Calculated properties

diffusion of the B interstitial or interstitialcy in bulk diamond-cubic Si, Q = 0
functional: HSE06 hybrid DFT
remark: not checked against measurements
activation barrier for migration: 0.32 eV

Si vacancy on Si-terminated fluorite CoSi2(311), ideal bulk truncation, energetically most favorable termination
functional: r2SCAN meta-GGA
remark: this method missed its lab check on pure metals' adatoms; a lower path may exist; this ideal face wouldn't be stable in equilibrium
migration energy perpendicular to [0-11]: 1.26 eV
E_f + E_m, diffusion ⊥ [0-11], stoichiometric, 300 °C: 1.68 eV

argutite (germania), diffusion of interstitial N, path: the lowest for long-range travel, charge +1
functional: HSE06 hybrid DFT
remark: not checked against measurements
migration energy ΔE_m: 0.89 eV
migration volume (positive if pressure raises the barrier): -0.2 Å^3
rate of change of the diffusion barrier with equibiaxial tensile strain in the (001) plane: -50 meV/%
min. dE_m/dε over orientations (uniaxial stress ∥ [100], tensile ε > 0): -55 meV/%
largest (most positive) strain coefficient of the migration energy among orientations, under uniaxial tension along [100]: 27 meV/%

silicon vacancy defect on the (10-11) surface (Si termination) of C40-structured NbSi2, ideal bulk termination
functional: DFT (PBEsol)
remark: the same calculation in r2SCAN missed its lab check on pure metals' adatoms; its lowest form is 2 × Si vacancy plus Si adatom; a lower path may exist; may depend on the cell's size; may not be converged with the cell's size; uses lower magnetic states in which it wasn't relaxed; another, rearranged cut of this plane is lower; this ideal face wouldn't be stable in equilibrium
energy barrier to migration parallel to [010]: 0.86 eV
ΔE_mig (∥ [010], relative to lowest metastable state on path): 0.39 eV
migration energy perpendicular to [010]: 1.83 eV
E_TS − E(lowest metastable state) on the migration path across [010]: 1.36 eV

Ni2Si (dinickel silicide) (Pnma, no. 62), Ni monovacancy (V_Ni)
functional: DFT (PBEsol)
remark: the same calculation in r2SCAN missed its lab check on diffusion in compounds
a-axis diffusion barrier: 1.38 eV
Q_a (E_f + E_m), stoichiometric crystal at 300 °C: 2.28 eV
activation energy for migration along [010]: 1.04 eV
activation energy for diffusion along b (formation + migration), stoichiometric crystal at 300 °C: 1.93 eV
migration barrier along c: 1.12 eV
activation energy for diffusion along c (formation + migration), stoichiometric crystal at 300 °C: 2.02 eV

TaN (tantalum nitride) (P-62m, no. 189), Ta diffusion via vacancies, self-diffusion
functional: RPBE on r2SCAN geometries
remark: not checked against measurements; activation energies built on it missed their lab check
activation energy for migration within the (001) plane: 3.31 eV
upper bound on the migration barrier for three-dimensional diffusion: 3.67 eV

rock-salt titanium nitride, diffusion of Ti-site Cu via Ti vacancies, path: the lowest for long-range travel
functional: r2SCAN meta-GGA
remark: not checked against measurements
migration energy ΔE_m: 2.90 eV

NbN (niobium nitride) (P-6m2, no. 187), W diffusing by the vacancy mechanism, on the Nb sublattice, in a pair with one Nb vacancy
functional: optB86b-vdW on r2SCAN geometries
remark: not checked against measurements; activation energies built on it missed their lab check
migration barrier E_m (∥ [001]): 3.24 eV
upper bound on the migration barrier for three-dimensional diffusion: 3.92 eV
highest saddle-point energy for solute jumps, relative to the most stable solute–vacancy pair: 2.01 eV

cubic gallium arsenide, diffusion of As-site P via As vacancies, path: the lowest for long-range travel, charge +1
functional: HSE06 hybrid DFT
migration energy ΔE_m: 2.51 eV

VN (vanadium nitride) (P-6m2, no. 187), diffusion of interstitial Al
functional: optB86b-vdW on r2SCAN geometries
remark: not checked against measurements
migration barrier in all three dimensions: 2.39 eV
solution energy at the highest saddle point, relative to bulk Al: 10.72 eV

baddeleyite-type hafnia, diffusion of interstitial Cr, path: the lowest for long-range travel along one line, charge +3
functional: r2SCAN meta-GGA
remark: not checked against measurements
migration energy ΔE_m: 2.59 eV

Rh (Fm-3m), Co migration by the vacancy mechanism, path: the lowest for long-range travel, on Rh's site, paired with a vacancy of Rh
functional: r2SCAN meta-GGA
migration energy ΔE_m: 1.58 eV

W (Im-3m), Ti migration by the vacancy mechanism, on W's site, paired with a vacancy of W
functional: optB86b-vdW on r2SCAN geometries
remark: not checked against measurements
migration barrier in all three dimensions: 1.81 eV
highest saddle-point energy for solute jumps, relative to the most stable solute–vacancy pair: 1.36 eV
impurity–vacancy binding energy (positive if attractive): -0.08 eV

Al vacancy on Al-terminated D023 Al3Zr(110), ideal bulk truncation, energetically most favorable termination
functional: DFT (PBEsol)
remark: the same calculation in r2SCAN missed its lab check on pure metals' adatoms
energy barrier to migration parallel to [-110]: 1.15 eV
Arrhenius activation energy for diffusion (formation + migration) in direction [-110], stoichiometric material at 300 °C: 1.86 eV
migration energy perpendicular to [-110]: 1.35 eV
E_f + E_m, diffusion ⊥ [-110], stoichiometric, 300 °C: 2.06 eV

HfN (Fm-3m), Ru migration by the vacancy mechanism, on N's site, paired with a vacancy of N
functional: PBEsol on r2SCAN geometries
remark: not checked against measurements; activation energies built on it missed their lab check
migration barrier in all three dimensions: 3.15 eV
highest saddle-point energy for solute jumps, relative to the most stable solute–vacancy pair: 1.98 eV

Zr vacancy on Si-terminated C49 ZrSi2(130), ideal bulk truncation, energetically most favorable termination
functional: RPBE
remark: the same calculation in r2SCAN missed its lab check on pure metals' adatoms; its lowest form is Si vacancy plus Zr vacancy plus Si adatom; a lower path may exist; a lower form of the defect may exist; this ideal face wouldn't be stable in equilibrium
energy barrier to migration parallel to [001]: 2.45 eV
Arrhenius activation energy for diffusion (formation + migration) in direction [001], stoichiometric material at 300 °C: 2.77 eV
ΔE_mig (∥ [001], relative to lowest metastable state on path): 2.34 eV

diffusion of the interstitial N along the Σ3 (112)[1-10] symmetric tilt grain boundary in CsCl-type NiAl
functional: r2SCAN meta-GGA
remark: not checked against measurements
[1-10] migration barrier: 0.74 eV
[11-1] migration barrier: 1.29 eV
lowest activation energy for migration along the boundary minus that in the bulk: 0.20 eV
migration barrier in the easiest direction minus the bulk's, plus the segregation energy: -0.49 eV

zinc-blende InP (F-43m), Ga migration by the vacancy mechanism, path: the lowest for long-range travel, on In's site, paired with a vacancy of In, charge -3
functional: DFT (PBEsol)
migration energy ΔE_m: 2.03 eV

AuAl2 (purple plague) (Fm-3m, no. 225), substitutional Au on the Al sublattice paired with a single Al vacancy
functional: r2SCAN meta-GGA
remark: this method missed its lab check on diffusion in compounds
migration energy ΔE_m: 0.93 eV
activation energy for diffusion (formation + migration), stoichiometric crystal at 300 °C: 3.85 eV

Al adatom on the Al-terminated D0_22 Al3Nb(001) surface, ideal bulk truncation, energetically most favorable termination
functional: r2SCAN meta-GGA
remark: this method missed its lab check on pure metals' adatoms; this ideal face wouldn't be stable in equilibrium
migration activation energy: 0.72 eV
migration barrier counted from the lowest metastable state on its path: 0.67 eV

diffusion of the Cu self-interstitial along the metastable form of the Σ5 (310)[001] symmetric tilt grain boundary in θ-CuAl2
functional: DFT (PBEsol)
remark: not checked against measurements; metastable, as the host can rebuild around the defect
[001] migration barrier: 0.15 eV

monoclinic ZrO2 (P21/c), In migration by the interstitial mechanism, path: the lowest for long-range travel within one plane, charge +1
functional: HSE06 hybrid DFT
remark: not checked against measurements
migration energy ΔE_m: 2.11 eV

diffusion of the Si self-interstitial in bulk C11b WSi2
functional: DFT (PBEsol)
remark: not checked against measurements
activation barrier for migration: 0.43 eV

IrAl (Pm-3m, no. 221), Al interstitial (Al_i)
functional: r2SCAN meta-GGA
remark: this method missed its lab check on diffusion in compounds; a lower path may exist
migration energy ΔE_m: 0.32 eV